Calculated properties

compound; case; theory; shortest bond from adsorbate N to surface Zr [Å]; shortest hydrogen bond (N-H···O, from the adsorbate's H to the acceptor) [Å]; largest change in C-N bond length on adsorption [Å]; largest change in C-H bond length on adsorption [Å]; largest change in N-H bond length on adsorption [Å]
HNMe2 adsorbed on fluorinated monoclinic ZrO2(001), with 7.5 bridging F per nm²; molecular adsorption, coverage 0.93 nm⁻²; r²SCAN+rVV10; 2.39; 2.17; 0.024; -0.015; 0.011